Computed values

Q: What does r2SCAN+rVV10 on rescaled PBEsol geometries give for atomic bromine adsorbed on the (100) surface of Cu (No. 225) (unreconstructed vicinal (9 $\bar{1}$ 1) face with terraces 11.4 Å across, ledges along [011] decorated with one Br per 7.6 Å, each binding to 2 edge-row Cu and 2 terrace Cu) (remark: not checked against measurements)?
A: The relative energy ΔE with respect to the most favorable terrace site is -0.03 eV.

Q: What does optB88-vdW on rev-vdW-DF2 geometries give for an ordered monolayer of the alkyne C10H18 (R-C≡CH → RCC* + ½ H2, R = octyl) on unmodified NiAl (110) surface (remark: this kind of calculation missed its lab check)?
A: The preferred areal density based on per-molecule energy (3.46 versus 4.33) is 4.33 molecules/nm².

Task: estimate the HSE06 result for Zn on a lattice site complexed with a C interstitial in Si-I (total magnetic moment 0 μB for q = 0 and 1 μB for q = -1, metastable configuration at q = -1) (remark: it has rearranged away from the named sites; the same atoms are lower as another defect; one charge would lose its carrier to a band; from an extrapolated curve; such values missed their lab check).
Answer: energy released on relaxing charge state -1 from the equilibrium geometry of charge state 0 to its own 0.09 eV and Huang–Rhys factor in charge state -1, starting from the geometry of charge state 0 8.5

Task: estimate the PBEsol on HSE06 geometries result for Nb on Zr's site next to interstitial F in monoclinic ZrO2 (P21/c) (charge -1, spin 1/2, about C1 symmetry, nucleus: Zr with 7 O at 2.04 to 2.30 Å, 3.8 Å from the atom with the most spin) (remark: not checked against measurements).
Answer: ⁹¹Zr nuclear quadrupole coupling constant (NQCC) -27.3 MHz

Task: estimate the G0W0@ωB97X-D3(BJ)//ωB97X-D3(BJ) result for gaseous Sn(hmds)2 (name: bis(bis(trimethylsilyl)amido)tin) (remark: not checked against measurements).
Answer: ionisation energy of occupied level 2, counted from the highest, degenerate levels grouped 8.8 eV, ionisation energy of occupied level 3, counted from the highest, degenerate levels grouped 9.2 eV, ionisation energy of occupied level 4, counted from the highest, degenerate levels grouped 10.1 eV, ionisation energy of occupied level 5, counted from the highest, degenerate levels grouped 10.5 eV, ionisation energy of occupied level 6, counted from the highest, degenerate levels grouped 10.7 eV and ionisation energy of occupied level 7, counted from the highest, degenerate levels grouped 10.9 eV

Q: What does r2SCAN ΔSCF on r2SCAN+rVV10 geometries give for a surface O atom (bonded to 3 La, and to Si of the adsorbate; 0.7 Å above the adsorbate-free surface's top heavy atom; one of 2 alike) beside reacted Si2Cl6 (split into Cl4Si2 (on La and O) and 2 × Cl (on La)) on clean h-La$_2$O$_3$(0001) surface (surface coverage 0.83 nm⁻²) (remark: its lab check passed, but had no case like this; the substrate's O line converged slowly; other products may be lower)?
A: The O 1s CLS in the initial-state approximation, relative to the substrate peak is 1.46 eV.

Task: estimate the r2SCAN result for an O atom (bonded to 2 In and 1 Ga; 2.88 Å from the defect) at an O vacancy holding two H (charge 0; as two H on metals; the missing O was bonded to 1 In and 2 Ga; nearest metals Ga at 2.0 Å, In at 2.1 Å, Ga at 2.5 Å, In at 3.0 Å and Ga at 3.4 Å) in amorphous In-Ga-Zn-O (In:Ga:Zn = 2:3:1) (remark: such values missed their lab check; a learned potential made the glass).
Answer: ¹⁷O quadrupole coupling constant (C_Q) 5.12 MHz and quadrupolar asymmetry parameter η$_Q$ 0.65

Task: estimate the rev-vdW-DF2 result for SiH$_3$SiH$_2$ on the Si-terminated (111) surface of NiSi$_2$ precovered with 15.6 Ni/nm² (in-plane cell area 1.15 nm²).
Answer: shortest Si–Ni bond length between adsorbate and surface 2.32 Å, shortest H–Ni bond length between adsorbate and surface 1.62 Å, longest silicon-hydrogen bond length in the adsorbate 1.66 Å and Si–Si bond distance in the adsorbate 2.31 Å

Q: What does HSE06 ΔSCF on r2SCAN+rVV10 geometries give for a C atom (in C6H18HfN3; bonded to 3 H and N; one of 6 alike) of the adsorbed product of the step Hf(NMe2)4 → Hf(NMe2)3* + NMe2* on clean GaAs(110) slab (surface coverage 0.74 nm⁻²) (remark: not checked against measurements; the product may have lower forms)?
A: The C 1s binding-energy shift relative to gas-phase Hf(NMe2)4 (C bonded to 3 H and N), averaged over 8 atoms of this kind is -0.30 eV.

Task: estimate the r2SCAN+rVV10 result for a hydroxylated tetragonal SrTiO$_3$(001) surface with SrO termination in reconstructed form, carrying OH that bridge two Sr and lattice OH, after 0.8 HF per nm² have adsorbed (surface area of 1.21 nm² per cell) (remark: a rebuilt layer, which a real surface needn't reach).
Answer: broken backbonds per supercell 1

Task: estimate the PBEsol ΔSCF on r2SCAN+rVV10 geometries result for a C atom (bonded to 2 H and 2 C) of intact adsorbed CpH on uncovered (110) face of molybdenum (surface coverage 0.89 nm⁻²) (remark: not checked against measurements).
Answer: core-level C 1s binding-energy shift (relative to C bonded to 2 H and 2 C in gaseous CpH, after adding the adsorbate-free surface's work function) -1.39 eV

Q: What does ωB97M-V/SMD//B3LYP-D4 give for the second transition state in the aqueous cleavage of the Si-H bond of Si(SiH3)3-H (a cluster model of silicon) by HF2⁻ (no further explicit waters, etchant at 1 mol/L, associative path; at this point: Si-H breaks and H transfer)?
A: The Wiberg bond index of the Si–H bond to the leaving group is 0.15, the intrinsic atomic orbital (IAO) charge on the Si center is 0.49 e and the q$_{IAO}$(leaving H) is -0.25 e.

Task: estimate the harmonic transition-state theory on optB88-vdW//rev-vdW-DF2 result for the reaction SiH2I2* → SiH2I* + I* on Co/Si-terminated CoSi(100) precovered with 1.3 iPr-amd per nm² (1.56 nm² cell, iPr-amd: N,N'-diisopropylacetamidinate) (remark: the same calculation in rev-vdW-DF2 missed its lab check on clean surfaces' barriers).
Answer: log10 of the forward rate constant in s⁻¹ at 200 °C 6.9, log10 of the forward rate constant in s⁻¹ at 300 °C 8.0, log10 of the forward rate constant in s⁻¹ at 400 °C 8.7, 300 °C reverse rate constant per site at unit coverages, log10(k/s⁻¹) -0.6 and base-10 logarithm of the reaction probability per incident gas molecule at 300 °C, if not blocked by the layer 0.0

Q: What does PBEsol give for rocksalt AlN co-doped with 2.08% Si on the cation sublattice and 2.08% C on the anion sublattice (zero external stress, random alloy modelled by one Al$_{47}$SiCN$_{47}$ SQS) (remark: not checked against measurements)?
A: The unit-cell edge length a is 4.046 Å.

Q: What does r2SCAN on r2SCAN+rVV10 geometries give for an N atom (bonded to 2 C and Si, and to Al of the surface) of intact adsorbed SiMe3(NMe2) on clean surface of Al$_2$O$_3$ in the amorphous phase (surface coverage 0.90 nm⁻²) (remark: one small patch, and a learned potential made the glass; at best metastable, as a reacted form is lower)?
A: The ground-state Bader charge of N is -1.58 e, the Bader charge on core-ionised N, counting the hole's positive charge is -1.37 e and the screening electrons gained by the adsorbate with the core hole (Bader count, which overstates charge transfer) is 0.10.

Q: What does r2SCAN give for interstitial C next to interstitial O in 4H-SiC (P63mc) (4H polytype, charge -1, Cs symmetry, local vibrational mode: the highest of 5 found about its light atoms, mainly a stretch of C-C)?
A: The Δω$_{harm}$ (¹²C→¹³C at defect C) is -17.3 cm⁻¹ and the ¹²C→¹³C isotope shift of the harmonic frequency for one C atom 1.41 Å from the defect's C is -34.8 cm⁻¹.

Q: What does binary-encounter-Bethe (BEB) theory on G0W0 levels//ωB97X-D3(BJ) give for gaseous BH(NMe2)2 (name: bis(dimethylamino)borane) (remark: not checked against measurements)?
A: The electron energy at the peak of the ionisation cross section is 74 eV.

Q: What does ωB97M-V/SMD//B3LYP-D4 give for the aqueous cleavage of the Ge-Ge bond of Ge(OH)2-Ge on an edge of a ten-atom cage cut from germanium and capped with H, as on a (100) face (a cluster model of germanium) by HF2⁻ (plus 3 explicit H2O, etchant conc. 1 M, proceeding associatively) (remark: this method missed its lab check; ωB97M-V's barriers for Ge and SiGe are far above those from measured etch rates)?
A: The gas-phase ΔE$_{el}$ part of the activation Gibbs energy at 25 °C is -32.9 kJ/mol, the implicit-solvent correction to the activation free energy at 25 °C is 91.6 kJ/mol, the zero-point correction to the Gibbs free energy barrier at 25 °C is -3.2 kJ/mol, the thermal contribution to the activation enthalpy (excluding zero-point energy) at 25 °C is -1.6 kJ/mol and the entropic contribution (−TΔS‡) to the Gibbs free energy of activation at 25 °C is 61.3 kJ/mol.

Task: estimate the r2SCAN result for an O atom (bonded to 2 Ga and 1 Zn; 3.30 Å from the defect) at an O vacancy holding one H (charge -1; as H on metal; the missing O was bonded to 2 In and 2 Zn; nearest metals In at 2.2 Å, In at 2.3 Å, Zn at 2.4 Å, Ga at 2.9 Å and Zn at 3.0 Å) in amorphous In-Ga-Zn-O (In:Ga:Zn = 2:1:3) (remark: such values missed their lab check; a learned potential made the glass; it may ionize in a larger cell; metals trap two of the electrons, and in HSE06 such forms are almost never as stable as charge +1).
Answer: ¹⁷O quadrupole coupling constant (C_Q) 5.36 MHz and quadrupolar asymmetry parameter η$_Q$ 0.45

Task: estimate the r2SCAN result for an In atom (with a share of the trapped electrons; neighbours O at 2.14, 2.23, 2.23 and 2.54 Å; nearest metal Ga at 2.80 Å; 1.75 Å from the defect) at an O vacancy with one H 2.1 Å away (charge -1; as H on metal; the missing O was bonded to 2 In and 1 Ga; the metals nearest to the vacant site are Ga at 1.5 Å, In at 1.7 Å, In at 2.3 Å, Ga at 3.8 Å and In at 3.9 Å) in amorphous In-Ga-Zn-O (In:Ga:Zn = 2:1:1) (remark: a learned potential made the glass; metals trap two of the electrons, and in HSE06 such forms are almost never as stable as charge +1).
Answer: s-electron gain inside the atomic sphere vs. the same atom with no defect 0.15

Task: estimate the RPBE on r2SCAN geometries result for Cr diffusion via vacancies in WC (No. 187) (at a W lattice site with a paired W vacancy, rich limits bounded by the pure elements or by spontaneously forming vacancies, no competing compounds included) (remark: the same calculation in r2SCAN missed its lab check; diffusion in real samples may be far faster).
Answer: activation energy for diffusion including vacancy formation in the tungsten-rich limit 9.67 eV and activation energy for diffusion including vacancy formation in the carbon-rich limit 9.27 eV

Q: What does PBEsol give for diffusion of the interstitial H along the coincidence interface of RuAl(110) with Ta-terminated WC-type TaN(0001) (surface cell ratio 6:10, misorientation 24.7°, ε1 = 1.6% and ε2 = -0.5% in TaN) (remark: the same calculation in r2SCAN missed its lab check; an idealized interface)?
A: The segregation energy relative to the same defect in bulk RuAl (negative = favourable) is -0.42 eV.

Task: estimate the CCSD(T)//ωB97X-D3(BJ) result for gaseous TeMe(NHtBu) (name: (tert-butylamido)(methyl)tellurium) (remark: not checked against measurements).
Answer: ionisation energy (vertical) 7.74 eV, adiabatic electron affinity 0.07 eV and anion vertical detachment energy 1.21 eV

Q: What does r2SCAN+rVV10 give for Nd-doped polar orthorhombic HfO$_2$ (Pca2₁) with Nd on 6.25% of cation sites and charge-compensating vacancies on 1.56% of O sites ((001) film, 0% biaxial strain, one Hf$_{30}$Nd$_2$O$_{63}$ SQS)?
A: The mass density is 10.248 g/cm^3 and the effective polar optical phonon frequency is 300 cm⁻¹.

Task: estimate the ωB97M-V/SMD//B3LYP-D4 result for the third transition state in the aqueous cleavage of the Hf-O bond of HfF3-OSi(OH)3 (a cluster model of a silicate of Hf) by H2O2 (keeping its O-O bond) (3 further explicit waters, etchant at 1 mol/L, a path on which the metal first binds the new group; at this point: Hf-O breaks).
Answer: Wiberg bond index of the Hf–O bond to the leaving group 0.12

Task: estimate the r2SCAN result for AlTi$_2$N (No. 194) (MAX phase, uniaxial tension along [2$\bar{1}$$\bar{1}$0], all other stress components relaxed).
Answer: d(Al–Al) (most elongated Al–Al bond, tensile strain ε = 12.5%) 3.348 Å, d(Al–Al) (most elongated Al–Al bond, tensile strain ε = 15%) 3.423 Å and d(Al–Al) (most elongated Al–Al bond, tensile strain ε = 17.5%) 3.497 Å

Task: estimate the PBEsol result for TiB$_2$ (No. 191) (AlB$_2$-type, (10$\bar{1}$0)[$\bar{1}$2$\bar{1}$0] shear, other stress components relaxed).
Answer: τ$_{true}$(γ = 1.4%) 4.25 GPa, τ$_{true}$(γ = 3.5%) 10.6 GPa, τ$_{true}$(γ = 7%) 21.0 GPa, τ$_{true}$(γ = 10.5%) 31.0 GPa, τ$_{true}$(γ = 14%) 40.4 GPa and τ$_{true}$(γ = 17.5%) 48.9 GPa

Q: What does r2SCAN give for an O atom (bonded to 1 Ga and 2 Zn; 2.43 Å from the defect) at interstitial H (charge +1; as a hydroxyl; nearest metals In at 2.7 Å, In at 2.8 Å, Zn at 2.9 Å, Zn at 2.9 Å and Ga at 3.1 Å) in amorphous In-Ga-Zn-O (In:Ga:Zn = 1:1:2) (remark: such values missed their lab check; a learned potential made the glass)?
A: The ¹⁷O quadrupole coupling constant (C_Q) is -4.56 MHz and the quadrupolar asymmetry parameter η$_Q$ is 0.80.

Q: What does r2SCAN+rVV10 give for a free-standing (001) film of 6 cation layers cut from polar orthorhombic (Pca21) ZrO2 (polar axis c, 1×2 cell, with 2 × (OH⁻ added on the positive face and H⁺ added on the negative face), doped with 1 La for Zr and 1 interstitial H per 53 Å² cell, dopants in the outermost cation layer at the polarization's negative face) (remark: not checked against measurements)?
A: The mean La ECoN is 5.0, the mean La–ligand bond length is 2.381 Å, the mean Bader charge q$_B$ of lanthanum is 2.19 e, the nearest La–H separation is 3.40 Å and the average bond vector change in regions remote from the dopants is 0.01 Å.

Q: What does PBEsol ΔSCF on r2SCAN+rVV10 geometries give for an N atom (in C8H25HfN4; bonded to 2 C and Hf, and to In of the surface) of reacted Hf(NMe2)4 (turned into C8H25HfN4 (with H from the slab, on In and O)) on surface-hydroxylated bixbyite-structured In$_2$O$_3$(111) bearing 3.4 bridge-bonded OH per nm² (surface coverage 0.56 nm⁻²) (remark: not checked against measurements; other products may be lower)?
A: The N 1s core-electron binding energy shift (ΔCEBE) relative to N coordinated by 2 C and one Hf in the free TDMAH molecule is -0.87 eV.

Q: What does rev-vdW-DF2//r2SCAN+rVV10 give for the reaction La(C2H5)2* + Cl* + C2H6(g) → La(C2H5)3* + HCl(g) at a top La atom (originally bonded to 8 Cl) on LaCl$_3$(10$\bar{1}$0) (surface area of 1.96 nm² per cell) (remark: not checked against measurements)?
A: The ΔE of ligand uptake is 3.22 eV.

Q: What does PBEsol on HSE06 geometries give for a substitutional Mn impurity at the Ga site complexed with a substitutional S impurity at the N site in wurtzite GaN (No. 186) (charge 0, spin 5/2, about Cs symmetry, nucleus: Ga with 3 N at 1.91 to 1.92 Å and 1 S at 2.23 Å, 3.72 Å from the atom with the most spin, mean of 2 alike)?
A: The nuclear quadrupole coupling constant (NQCC) of gallium-69 is 32.9 MHz and the Voronoi atomic spin population ρ is 0.011 electrons.